{"formula": "theta-alumina", "case": "point defect V_Al, charge 0, spin 3/2, on the Al site with 4 O at a mean 1.77 Å, about C2 symmetry, nucleus: Al with 6 O at 1.82 to 1.95 Å, part of the defect, 3.58 Å from the atom with the most spin", "xc": "PBEsol on HSE06 geometries", "remark": "the ground state is unsure", "²⁷Al C_Q [MHz]": 6.15, "spin density integrated over the atom's Voronoi cell [electrons]": -0.006}
{"formula": "AlN (aluminum nitride)", "case": "N_i-H_i complex, charge +1, spin 1/2, about C1 symmetry, nucleus: Al with 4 N at 1.84 to 1.93 Å, 2.73 Å from the atom with the most spin", "xc": "HSE", "²⁷Al C_Q [MHz]": 15.0, "quadrupole asymmetry parameter": 0.27, "spin density integrated over the atom's Voronoi cell [electrons]": 0.020, "atomic s spin population ρ_s (PAW sphere) [electrons]": 0.004, "net p-electron spin within the atom's projector augmented-wave sphere [electrons]": 0.011, "d-orbital spin population in the atom's PAW sphere [electrons]": 0.006}